DFT results

When thermal ALD of Ir on Ir(111) from Ir(EtCp)(cod), then chd (doses: 10 Pa for 2 s then 100 Pa for 10 s, with 5 s purges, chd: 1,3-cyclohexadiene, cod: 1,5-cyclooctadiene) is calculated with a mean-field microkinetic model on rev-vdW-DF2 (worse than guessing on published processes) (remark: this model missed its lab check; the model has no sink for the precursor's carbon, so any that stays limits growth; no growth of Ir, with solid C favoured; that may be false, as this functional puts deposition too far uphill), the net Ir GPC at 100 °C is 0.00 atoms/nm², the net Ir GPC at 300 °C is 0.00 atoms/nm² and the net Ir GPC at 400 °C is 0.00 atoms/nm².